First-principles data

| formula | space group | method | magnetic moment [μ_B/atom] |
|---|---|---|---|
| AlBa3O | Pm-3m | r2SCAN+rVV10 | 0.15 |
| CrNi2Pt9 | P4/mmm | r2SCAN meta-GGA | 0.00 |
| AgCr4GaS8 | F-43m | r2SCAN meta-GGA | 0.00 |
| HI2Pa | P63/mmc | r2SCAN+rVV10 | 0.00 |